{"formula": "Ga2Au2Sn", "sg": "P3m1", "xc": "DFT (LDA)", "electronic density of states near the Fermi level (within about 0.2 eV) [states/eV per atom]": 0.424}
{"formula": "Fe2Pt", "sg": "P-3m1", "xc": "PBEsol+SOC", "electronic density of states near the Fermi level (within about 0.2 eV) [states/eV per atom]": 1.228, "largest atomic spin magnetic moment [Bohr magnetons]": 2.810, "largest single-atom μ_orb (magnitude) [Bohr magnetons]": 0.101}